Calculated properties

formula, space group, functional, result, observed
Fr₄Sn₂S₅, "Cmc2₁, #36", DFT (r2SCAN), formation energy from the elements -1.06 eV atom⁻¹, -
KLaS₂, "P3̄m1, #164", hybrid DFT (HSE06), calculated direct band gap 3.82 eV, -
orthorhombic Sr₂Ge, -, DFT-PBE, formation energy from the elements -0.54 eV atom⁻¹, -
CrO₂, "R3̄m, #166", r²SCAN+U, N(E_F) 0.558 per eV per atom, -
orthorhombic BaSi₂, -, DFT (r2SCAN), ρ 3.63 g/cm^3; formation energy ΔE_cp relative to the most competing phases -30 meV atom⁻¹; energy of cohesion 4.25 eV atom⁻¹, density = 3.54 g/cm³ (orthorhombic BaSi2 type)
Cr2SiO4, Fddd, DFT (r2SCAN), maximum local magnetic moment 2.88 μ_B; J_s 0.00 T; ferromagnetic stabilization energy relative to the lowest competing magnetic order -220 meV per magnetic atom, -
Li₂MnCl₅, "I4/m, #87", r²SCAN+U+rVV10, calculated energy band gap 0.57 eV, -
Cs₂CuVS₄, "Fddd, #70", DFT-PBE, magnetic moment per atom 0.00 μB/atom, -